Simulation summary

According to r2SCAN meta-GGA, the (013) surface plane of Th2Ru2Al [Immm] has an E_surf of 1.24 J/m^2.